Computed values

Zr2BeSiS in P-6m2 was studied in r2SCAN, where its ΔHf equals -1.19 eV per atom.